Formula & System & Method & Remark & Bader charge on Pd in the ground state [e] & Bader charge on Pd in the core-hole state, including the charge of the hole [e] \\
\hline
bare Pd(111) surface & surface Pd atom (bonded to 9 Pd, and to Si of the adsorbate; 0.1 Å above the adsorbate-free surface's top heavy atom) beside reacted SiHMe3 (split into C3H9Si (on Pd) and H (on Pd)), adsorbed at a surface density of 0.95 × 10¹⁴ per cm² & r2SCAN on r2SCAN+rVV10 geometries & other products may be lower & -0.46 & -0.21 \\